An O atom (bonded to 1 In, 2 Ga and 1 Zn at 1.86 to 2.33 Å) in glassy InGaZnO$_4$ (quenched, defect-free, sample ID 4) was studied in HSE06 on r2SCAN geometries (remark: such values missed their lab check; a learned potential made the glass), where its ¹⁷O NMR quadrupolar coupling parameter C_Q equals 3.25 MHz.